Computed values

amorphous InGaZnO4 (cooled at 3 K/ps), O atom (neighbours Ga at 1.83 Å (which has 5 O), Zn at 2.03 Å (4 O), In at 2.14 Å (6 O), In at 2.25 Å (5 O); 3.19 Å from the defect) at an O vacancy (charge 0; the missing O was bonded to 2 In and 1 Ga; nearest metals Ga at 1.6 Å, In at 1.8 Å, In at 2.4 Å, Ga at 3.3 Å and Zn at 3.4 Å); r2SCAN with a full core hole (remark: such values missed their lab check; a learned potential made the glass); O K-edge NEXAFS onset shift referenced to the same atom without the defect: -0.35 eV; O K-edge XAS centroid shift vs. the same atom in the defect-free structure: 0.16 eV
the reaction CH* → C* + H* on Ru(10-11); non-spin-polarized r2SCAN+rVV10//rev-vdW-DF2 (remark: the same calculation in rev-vdW-DF2 missed its lab check; these minima needn't be the lowest); ETS − E_min, with min the local minimum just before the transition state: 0.880 eV; Ea,rev from the local minimum directly following the TS: 0.681 eV
amorphous SiO2 with a surface OH density of 4.1 nm⁻², band of the O-H stretch of OH bonded to Si (2 modes per cell) at the reacting site before the step O-H* + SiH2I2 → O-SiH2I* + HI, 1.5 nm² cell; DFT (PBEsol) (remark: one small patch, and a learned potential made the glass); average length of the stretching bonds: 0.970 Å
diamond cubic Si (Fd-3m), interstitial H next to interstitial O, net spin 0 μB at charge +1 and 1 μB at charge 0; DD-r2SCAN (remark: one charge is never the lowest (negative U); from an extrapolated curve; such barriers missed their lab check, and real ones can be far lower); Eb,n (classical, CC diagram, q = +1 before capture): 0.32 eV; Eb,p (classical, CC diagram, q = 0 before capture): 0.97 eV
gaseous WF4Cl, name: chlorotetrafluorotungsten; binary-encounter-Bethe (BEB) theory on Hartree-Fock orbitals with an ωB97M-V threshold (remark: not checked against measurements; Hartree-Fock's electronic state may differ from DFT's); total ionization cross section at an incident electron energy of 10 eV: 0.0263 Å²; total ionization cross section at an incident electron energy of 12 eV: 0.132 Å²; total ionization cross section at an incident electron energy of 15 eV: 0.349 Å²; total ionization cross section at an incident electron energy of 20 eV: 1.47 Å²; total ionization cross section at an incident electron energy of 30 eV: 4.54 Å²; total ionization cross section at an incident electron energy of 50 eV: 7.83 Å²